Formula  Space group  Case  Functional  Atomic volume [A^3/atom]
ordered HgS0.5Te0.5  P3m1  -  DFT (r2SCAN)  30.7
Sr4SnTe5  R-3m  -  SOGGA  34.9
Ti4FeNi  P4/mmm  -  hybrid DFT (HSE06)  14.2
WTa2Ru5  Fmm2  -  DFT (r2SCAN)  14.9
K2CdTe2  Ibam  -  DFT (r2SCAN)  38.5
Y4N2Br3Cl3  Cm  -  DFT-PBEsol  24.2
Ba2Pt2Zn  R-3m  -  DFT (r2SCAN)  34.0
ordered Rb0.5K2.5P  P3m1  +0.75% biaxial strain in the (0001) plane  DFT (r2SCAN)  36.3